Compound & Space group & Theory & Cell volume per atom [A^3/atom] \\
\hline
PdTe₂O₅ & C2/c & r2SCAN+rVV10 & 14.6 \\